According to HSE06 on r2SCAN geometries, an O atom (neighbours Ga at 1.87 Å (which has 3 O), Zn at 1.98 Å (4 O), Zn at 2.01 Å (4 O), Zn at 2.11 Å (6 O); 2.68 Å from the defect) at an O vacancy (charge +1; the missing O was bonded to 1 In, 1 Ga and 1 Zn; nearest metals Ga at 1.7 Å, Zn at 2.1 Å, In at 2.2 Å, Zn at 2.8 Å and Zn at 3.0 Å) in amorphous-phase InGaZnO4 (remark: not checked against measurements; a learned potential made the glass; this form is never the stable one in HSE06) has a ¹⁷O isotropic hyperfine coupling constant of -34.3 MHz, a smallest-magnitude principal value of the ¹⁷O hyperfine tensor of -24.2 MHz, an intermediate-magnitude principal value of the ¹⁷O hyperfine tensor of -24.6 MHz and a principal ¹⁷O hyperfine coupling constant of largest magnitude of -54.0 MHz.